Computed values

When the (0001) surface plane of hexagonal tripotassium bismuthide in P6_3/mmc (21.7 Å thick layer) is calculated with GGA-PBEsol, the surface energy is 0.19 J/m².

We ran HSE on chlorine on the oxygen site (Cl_O) (3-fold site) in Mn5O8 in R-3m (sublattice concentration 1/16) and found that its M_tot per cell is 39 μ_B and its largest local spin magnetic moment μ_spin is 4.233 μ_B.

We ran r²SCAN on the (001) surface plane of InAlSe2 in C2/c (12.3 Å thick layer) and found that its electron affinity is 3.80 eV.

We ran LAK on tin on the germanium site (Sn_Ge) in beta-NaFeO2-type zinc germanium dinitride (sublattice concentration 1/8) (remark: doubtful: it includes the strain energy of another functional's geometry) and found that its ΔE_sub is 0.98 eV.

When MgHg2Zn5S8 in P3m1 is calculated with TPSSh, the theoretical widest DOS gap near the Fermi level EF is 1.505 eV and the theoretical E_LUMO − E_HOMO is 1.505 eV.

We ran PET-OMat-S (machine-learned potential) on manganese on the nickel site (Mn_Ni) (4-fold site) in CuCo3Ni2S8 in R3m (sublattice concentration 1/4) and found that its ΔE_sub is -0.11 eV.

We ran GGA-PBEsol on La substituting for Lu in Lu2Sn2O7 in Fd-3m (1 in 8) and found that its ΔE_sub is -0.06 eV.

When La2YP2 in P4/mbm is calculated with PET-OMAD-S (machine-learned potential), the bulk modulus B0 is 72 GPa.

We ran r²SCAN on Na2CaMgBr6 in R3 and found that its ΔEf is -2.02 eV per atom.

We ran HSE on the (110) surface plane of MnPd2In in Fm-3m (4.5 Å thick layer) and found that its work function Φ is 4.32 eV.

When a (11-20)-oriented slab of Mg2Pd3Sb (about 9 Å thick, orientation given in the ordered crystal's axes, with cadmium in place of the outermost magnesium) is calculated with GGA-PBEsol, the theoretical band gap is 0.00 eV.

When MgZn3Te4 in P3m1 is calculated with GGA-PBEsol, the V/N is 29.2 Å^3/atom.